With GGA-PBEsol, we obtain for the (11-20) surface of In2CS (R3m) (7.6 Å film) a surface energy σ of 0.87 J/m².
Calculations on the (110) surface of HfTi2N3 (I4/mmm) (8.7 Å film) with GGA-PBEsol yield a surface energy σ of 1.57 J/m².